DFT results

formula	space group	system	method	remark	result
Mn6N	C2/m	neutral C interstitial, 28-atom cell, Mn-rich	PET-OMat-S (machine-learned potential)	-	E_form -0.14 eV
Ag2CaBa2S4 (010)	C2/m	film thickness 6.1 Å	HSE06	-	computed lowest direct bandgap 0.543 eV
Ag2AlAsS4	P1	Ge substituting for As, 1 in 4	PBEsol+D3(BJ)	doubtful: the moment doesn't fit the electron count, so bands are partly filled on this k-mesh	cell spin magnetic moment 0.885 Bohr magnetons; maximum spin magnetic moment on a single atom 0.150 Bohr magnetons
AlNaSi	P4/nmm	-	PBEsol	-	DOS near EF (about ±0.2 eV) 0.145 states/eV per atom
Hf2Zr2S5Se3	P3m1	neutral Li interstitial, 36-atom cell	revM06	-	computed E_LUMO − E_HOMO 0.000 eV; cell spin magnetic moment 1 Bohr magnetons; maximum spin magnetic moment on a single atom 0.142 Bohr magnetons
Pd5V2	C2/c	-	HISS	-	computed band gap 0.00 eV
HfCa6S8	Fm-3m	neutral Ca vacancy defect (Vac_{Ca}), 30 atoms per supercell, pure elements as reference	r²SCAN	-	E_form 7.99 eV
SnNbS2Se2	C2/m	nanosheet, 1L	SCAN+rVV10	-	DOS near EF (about ±0.2 eV) 0.419 states/eV per atom
W4C3	I4/mmm	neutral W vacancy defect (Vac_{W}) (4-fold site), carbon-rich, 35 atoms/cell	BLYP	doubtful: it includes the strain energy of another functional's geometry	E_form 0.39 eV
Mo3CoNi2Si3	Imm2	(100) surface, 3.7 Å film	r²SCAN	-	electron work function 4.54 eV
OsHBr4Cl2	P-1	-	rev-vdW-DF2	-	enthalpy of formation -0.40 eV/atom
HfRuNiSi2	I-4m2	(100) surface, 7.6 Å film	r²SCAN	-	mean nearest-neighbour (NN) spacing 2.387 Å; z_max − z_min of the slab's atomic positions 6.024 Å; minimum nearest-neighbour distance 2.232 Å